| Compound | Method | Energy relative to the initial configuration [eV] |
|---|---|---|
| Si: the Si(001) surface with 3 Ge and 1 Si added, structure 398a27 | r2SCAN | -2.03 |